Compound	Case	Theory	Remark	Result
amorphous multicomponent oxide with In, Ga and Zn cations in a mole ratio of 3:1:1	O atom (bonded to 4 In; 2.68 Å from the defect) at an O vacancy holding two H (charge +2; as one H on metal and a hydroxyl; the missing O was bonded to 3 In and 1 Zn; nearest metals In at 2.1 Å, In at 2.2 Å, Zn at 2.7 Å, In at 2.7 Å and Zn at 2.9 Å)	HSE06 on r2SCAN geometries	such values missed their lab check; a learned potential made the glass	nuclear quadrupole coupling constant C_Q of ¹⁷O 2.97 MHz
In-Zn-O in the amorphous phase (In:Zn at. ratio 1:2)	O atom (bonded to 3 In and 1 Zn; 2.92 Å from the defect) at an O vacancy holding one H (charge -1; as H on metal; the missing O was bonded to 2 In and 2 Zn; nearest metals Zn at 1.9 Å, In at 1.9 Å, Zn at 2.4 Å, In at 2.6 Å and Zn at 3.0 Å)	LAK on r2SCAN geometries	such values missed their lab check; a learned potential made the glass; it may ionize in a larger cell; metals trap two of the electrons, and in HSE06 such forms are almost never as stable as charge +1; the sign means little, as η is near 1	nuclear quadrupole coupling constant C_Q of ¹⁷O 1.59 MHz
Ga-Zn-O in the amorphous phase (Ga:Zn at. ratio 1:5)	O atom (bonded to 4 Zn; 2.82 Å from the defect) at an O vacancy (charge 0; the missing O was bonded to 1 Ga and 2 Zn; nearest metals Zn at 1.6 Å, Zn at 1.6 Å, Ga at 1.6 Å, Zn at 3.2 Å and Zn at 3.4 Å)	HSE06 on r2SCAN geometries	such values missed their lab check; a learned potential made the glass	nuclear quadrupole coupling constant C_Q of ¹⁷O 2.23 MHz
Ga$_{2}$O$_{3}$ in the amorphous phase	O atom (bonded to 3 Ga; 2.92 Å from the defect) at interstitial H (charge +1; as a hydroxyl; nearest metals Ga at 2.4 Å, Ga at 2.4 Å, Ga at 2.6 Å, Ga at 2.7 Å and Ga at 3.4 Å)	r²SCAN	such values missed their lab check; a learned potential made the glass	nuclear quadrupole coupling constant C_Q of ¹⁷O 5.58 MHz; η$_{Q}$ 0.52
Ga-Zn-O in the amorphous phase (Ga:Zn at. ratio 1:2)	O atom (neighbours Zn at 1.82 Å (which has 3 O), Zn at 1.93 Å (4 O), Zn at 1.95 Å (5 O); 3.61 Å from the defect) at an O vacancy (charge +2; the missing O was bonded to 2 Ga and 2 Zn; nearest metals Zn at 2.1 Å, Ga at 2.5 Å, Ga at 2.6 Å, Ga at 2.6 Å and Zn at 2.7 Å)	LAK on r2SCAN geometries	such values missed their lab check; a learned potential made the glass; the sign means little, as η is near 1	nuclear quadrupole coupling constant C_Q of ¹⁷O -3.82 MHz; η$_{Q}$ 0.95
amorphous multicomponent oxide with In, Ga and Zn cations in a mole ratio of 2:1:3	O atom (bonded to 1 In, 1 Ga and 1 Zn; 3.99 Å from the defect) at two interstitial H from a split H2 (charge 0; as one H on metal and a hydroxyl; the metals nearest to either H are Zn at 1.7 Å, Zn at 1.8 Å, Zn at 2.2 Å, In at 2.6 Å and In at 2.8 Å)	r²SCAN	such values missed their lab check; a learned potential made the glass	nuclear quadrupole coupling constant C_Q of ¹⁷O 4.70 MHz; η$_{Q}$ 0.79
amorphous multicomponent oxide with In, Ga and Zn cations in a mole ratio of 3:2:1	O atom (bonded to 2 In and 1 Ga; to 3 In and 1 Ga without the defect; 2.73 Å from the defect) at an O vacancy holding two H (charge 0; as two H on metals; the missing O was bonded to 3 In and 1 Ga; nearest metals In at 2.1 Å, Ga at 2.2 Å, In at 2.4 Å, In at 2.4 Å and Ga at 3.7 Å)	r²SCAN	such values missed their lab check; a learned potential made the glass	nuclear quadrupole coupling constant C_Q of ¹⁷O 4.22 MHz; η$_{Q}$ 0.37
In-Ga-O in the amorphous phase (In:Ga at. ratio 2:1)	O atom (bonded to 2 In and 1 Ga; 3.45 Å from the defect) at interstitial H (charge +1; as a hydroxyl; nearest metals Ga at 2.3 Å, In at 2.4 Å, Ga at 2.6 Å, In at 3.0 Å and In at 3.4 Å)	LAK on r2SCAN geometries	such values missed their lab check; a learned potential made the glass	nuclear quadrupole coupling constant C_Q of ¹⁷O 4.36 MHz